Computed values

Within r2SCAN+rVV10, the reaction Hf(NMe2)4 → C8H23HfN4* + H* (by C-H scission; Hf(NMe2)4 = tetrakis(dimethylamido)hafnium) at a full inhibitor layer of butanethiol (bound by BuSH + OH* → C4H9S* + H2O; 3.8 per nm²), less one molecule per cell, on amorphous RuO2 film on Ru(0001) bearing 3.8 OH/nm² (model of the native oxide on Ru) (A = 1.57 nm² per cell) (remark: an unconfirmed saddle; one patch of a glass that a learned potential made; the reference layer relaxed to a lower form) is found to have a QTAIM charge of the reacting Ru atom at the transition state of 1.58 e, a QTAIM charge of the reacting O atom at the transition state of -0.94 e, a QTAIM charge of the reacting C atom at the transition state of 0.31 e and a QTAIM charge of the reacting H atom at the transition state of 0.39 e.
The reaction Ru(tmm)(CO)3 → C7H5O3Ru* + H* (by C-H scission, on the surface's metal atoms; Ru(tmm)(CO)3 = tricarbonyl(trimethylenemethane)ruthenium) at a full inhibitor layer of (dimethylamino)trimethylsilane (bound by SiMe3(NMe2) → SiC3H9* + C2H6N*; 1.1 per nm²) on Ru(0001), with a quarter layer of O in hcp hollows (2×2) (1.76 nm² cell) was studied in r2SCAN+rVV10 (remark: the inhibitors move aside, over an unknown barrier), where its QTAIM charge of the reacting Ru atom at the transition state equals 0.36 e, its QTAIM charge of the reacting C atom at the transition state equals -0.31 e and its QTAIM charge of the reacting H atom at the transition state equals -0.06 e.
The reaction RuEt(CO)2* + H2 → RuH(CO)2* + C2H6 on TiN(111), with a full layer of O in the places of the next N, and H on one O in three, carrying the product of O-H* + RuCpEt(CO)2 → O-RuEt(CO)2* + CpH (0.93 nm² cell) was studied in r2SCAN+rVV10 (remark: the precursor's own reaction is doubtful), where its QTAIM charge of the reacting Ru atom at the transition state equals 1.00 e and its QTAIM charge of the reacting C atom at the transition state equals -0.16 e.